Simulation summary

monoclinic Nb7TaN12 [Pm] was studied in DFT (r2SCAN), where its mean nearest-neighbour (NN) distance of tantalum for a coordination number of 7 equals 2.143 Å and its mean nearest-neighbour (NN) distance of niobium for a coordination number of 7 equals 2.180 Å.